Computed values

r2SCAN+rVV10 gives KHCl2 (space group P21/m) an a of 4.589 Å, a b lattice parameter of 4.309 Å, a c-axis length of 10.11 Å, a calculated density of 1.860 g/cm3, an average nearest-neighbor distance of 1.911 Å and a β angle of the conventional unit cell of 97.73 degrees.
DFT-PBEsol gives AlAu5Mn (space group P4/mmm) a net magnetization of 0.00 μB/atom.